We ran SevenNet-0 (machine-learned potential) on ThSbS (P4/nmm) and found that its G_VRH is 27.56 GPa, its Young's modulus E in the Hill approximation is 74.80 GPa, its elastic modulus C11 is 125.9 GPa, its elastic modulus C12 is 97.90 GPa, its elastic modulus C13 is 51.67 GPa and its elastic modulus C33 is 135.1 GPa. When lanthanum cobalt oxide (La2CoO4) (I4/mmm) is calculated with SevenNet-l3i5 (machine-learned potential), the G_VRH is 38.36 GPa, the Young's modulus E in the Hill approximation is 104.2 GPa, the elastic modulus C11 is 182.5 GPa, the elastic modulus C12 is 78.15 GPa, the elastic modulus C13 is 96.24 GPa and the elastic modulus C33 is 201.0 GPa. When gold gallium aluminum phosphide (AuGaAlP3) (P3m1) is calculated with PET-OMat-S (machine-learned potential), the G_VRH is 28.27 GPa, the Young's modulus E in the Hill approximation is 75.76 GPa, the elastic modulus C11 is 125.7 GPa, the elastic modulus C12 is 56.56 GPa, the elastic modulus C13 is 52.15 GPa and the elastic modulus C33 is 136.6 GPa. When Zr2HfSiO8 (Cmmm) is calculated with SevenNet-l3i5 (machine-learned potential), the G_VRH is 101.6 GPa, the Young's modulus E in the Hill approximation is 263.0 GPa, the VRH Poisson's ratio is 0.295, the isotropic aggregate VP is 7.565 km/s, the transverse sound velocity vt of the polycrystalline aggregate is 4.082 km/s and the θD from the mean sound velocity is 597.0 K. When copper indium aluminum oxide (Cu2InAlO4) (P-3m1) is calculated with DFT-PBE, the G_VRH is 46.38 GPa, the Young's modulus E in the Hill approximation is 125.1 GPa, the elastic modulus C11 is 183.7 GPa, the elastic modulus C12 is 80.79 GPa and the elastic modulus C13 is 96.56 GPa. When yttrium indium nitride (YIn2N3) (P-3m1) (lattice fixed to that of YSc2N3) is calculated with PET-MAD-S 1.6 (machine-learned potential), the G_VRH is 118.9 GPa, the Young's modulus E in the Hill approximation is 305.3 GPa, the elastic modulus C11 is 416.0 GPa, the elastic modulus C12 is 161.7 GPa, the elastic modulus C13 is 140.8 GPa and the elastic modulus C33 is 404.4 GPa. When Al4TeSe2S (P3m1) (lattice fixed to that of Ga4TeSe2S) is calculated with MACE-MPA-0+D3(BJ) (machine-learned potential), the G_VRH is 13.60 GPa, the Young's modulus E in the Hill approximation is 34.79 GPa, the elastic modulus C11 is 60.10 GPa, the elastic modulus C12 is 20.61 GPa, the elastic modulus C13 is 15.96 GPa and the elastic modulus C33 is 28.59 GPa. When lithium beryllium germanide (LiBe2Ge2) (P4/nmm) is calculated with PET-OMAD-S (machine-learned potential), the G_VRH is 38.95 GPa, the Young's modulus E in the Hill approximation is 98.79 GPa, the elastic modulus C11 is 115.1 GPa, the elastic modulus C12 is 57.29 GPa, the elastic modulus C13 is 27.84 GPa and the elastic modulus C33 is 187.1 GPa.